Calculated properties

crystal  case  theory  remark  surface energy [J m⁻²]
alpha-Sc(0001) slab  20.3 Å slab  rSCAN  doubtful: it includes the strain energy of another functional's geometry  1.35